Simulation summary

Formula, Space group, Case, Functional, Work function φ [eV]
pyrite iridium oxide (210), -, -, DFT-r2SCAN, 5.72
BiGaO₄ (331), Cmmm, -, DFT-r2SCAN, 6.16
Sc2NiAg, P4/mmm, "(110) surface, no spin", DFT-r2SCAN, 3.47
TbNi₂Si₂ (112), I4/mmm, NM calculation, DFT-r2SCAN, 4.30
Hf₃C₂O (310), C2/m, -, r2SCAN+rVV10, 2.62
HgMoN₂ (10-12), P6₃/mmc, -, r2SCAN+rVV10, 4.62
Hf2CSe, P63/mmc, (0001) surface, r2SCAN+rVV10, 5.16
LaGdO₂ (001), I4₁/amd, -, DFT-r2SCAN, 3.14
Nb3Be3Ga2, Cmcm, (001) surface, DFT-r2SCAN, 4.75
PmAg₂Cd (110), Fm-3m, -, DFT-r2SCAN, 3.27
Hf₃Al₄C₆ (0001), R-3m, -, DFT-r2SCAN, 4.16
Dy₂Rh₃Si (10-11), R-3m, -, DFT-r2SCAN, 3.11
Hf4Ru5In, P4/mmm, (001) surface, DFT-r2SCAN, 4.27
Ni₂Ga₃ (11-20), P-3m1, NM calculation, DFT-r2SCAN, 4.81
Sc₃SiS₂ (010), Immm, -, DFT-r2SCAN, 3.30
Li2PdGe, F-43m, (110) surface, r2SCAN+rVV10, 3.89